Calculated properties

We ran vdW-DF-C09 on Zr substituting for La in LaRh2Cu4 (I4/mmm) (1 in 4) (remark: doubtful: it includes the strain energy of another functional's geometry) and found that its substitution energy is 0.57 eV. When the point defect P<sub>Se</sub> (site 2 of 3) in TaWSSe<sub>3</sub> (P-3m1, #164) (1 in 18) is calculated with rVV10, the substitution energy is 1.19 eV. We ran PET-OMat-S (machine-learned potential) on the point defect Ti<sub>Si</sub> in orthorhombic beryllium silicon nitride (Pna2<sub>1</sub>, #33) (1 in 8) and found that its substitution energy is 0.69 eV. We ran DFT-PBEsol on the point defect Si<sub>W</sub> (12-fold site) in beta-tungsten (1 in 32) (remark: doubtful) and found that its substitution energy is 0.00 eV.